ilmenite-type ZnSiO3 [R-3], Rh substituting for Si, 1 in 8 by r²SCAN => net spin moment of the cell 1 μB, largest spin moment on one atom 0.505 μB
double perovskite Ca2OsInO6, neutral missing Ca atom, 40 atoms/cell by GGA-PBEsol (remark: not the ground state) => net spin moment of the cell 10 μB, largest spin moment on one atom 1.238 μB
Na3Sr2CaSb2Bi [Amm2], neutral Bi vacancy, 36-atom cell by HSE => net spin moment of the cell 1 μB, largest spin moment on one atom 0.032 μB
Hf3Ge2 [P4/mbm, tetragonal], Mn at the Ge position, substitution level 1/12 by GGA-PBEsol (remark: doubtful) => net spin moment of the cell 0.998 μB